Computed values

Calculations on the (11-20) surface of rhombohedral Ni4Pt2Fe [R-3m, No. 166] (4.0 Å thick layer) with SevenNet-l3i5 (machine-learned potential) yield a specific surface energy of 1.80 J/m2.
Calculations on a (100) film of TaMoGe2Si2 (about 8 Å thick (on the ordered crystal's own axes)) with PBEsol yield an electron work function of 4.25 eV.
Calculations on a two-dimensional (2D) nanosheet of rhombohedral Al2TeSe [R3m, No. 160] (1L nanosheet) with r2SCAN+D3(BJ) yield a calculated band gap E_g of 1.88 eV.
Calculations on a neutral As vacancy in CuAu-I AlGaAs2 (pure-element reservoirs, 64-atom supercell) with PET-OMat-S (machine-learned potential) yield a formation energy E_f of 3.33 eV.
With LDA, we obtain for the (11-20) surface of rhombohedral Pb5S3Se2 [R-3m, No. 166] (6.3 Å thick layer) (remark: doubtful: it includes the strain energy of another functional's geometry) a specific surface energy of 0.68 J/m2.
Calculations on heazlewoodite (Ni3S2) with r2SCAN yield an average DOS within approximately ±0.2 eV of the Fermi level of 0.388 states/eV per atom.
Calculations on Ag2PdH2 [I4/mmm] with r2SCAN yield a cell volume per atom of 11.6 A^3/atom.
With PBE+D3(BJ), we obtain for a two-dimensional (2D) nanosheet of monoclinic BiSb5Te9 [Cm, No. 8] (1L nanosheet) a calculated minimum direct energy gap of 0.942 eV.